compound; symmetry; case; theory; distance from H to its nearest atom (in the bulk, charge +1) [Å]; Löwdin charge of H (in the bulk, charge +1) [e]
gallium arsenide; F-43m; interstitial H at the Ga core of the Frank partial of vacancy type, Burgers vector 1/3⟨111⟩, line along ⟨110⟩, fault plane (111), lowest core structure found, one defect per 16.0 Å of line; r2SCAN meta-GGA; 1.54; -0.03